{"compound": "BOCl", "space_group": "Pca21", "system": "no spin", "method": "r²SCAN+rVV10", "bulk elastic modulus [GPa]": 60}
{"compound": "GeNa2S3", "space_group": "Cc", "method": "r²SCAN+rVV10", "bulk elastic modulus [GPa]": 25}
{"compound": "PtCu3", "space_group": "Pm-3m", "method": "DFT-PBE", "bulk elastic modulus [GPa]": 169}
{"compound": "GdPbRh2", "space_group": "Fm-3m", "method": "DFT (r2SCAN)", "bulk elastic modulus [GPa]": 133}